formula	space group	theory	remark	Rb2ScInI6–Rb2ScInBr6 mixing energy (R-3 endmembers as reference) [meV atom⁻¹]
Rb2ScInIBr5	P1	HSE06	doubtful: it includes the strain energy of another functional's geometry	-2.927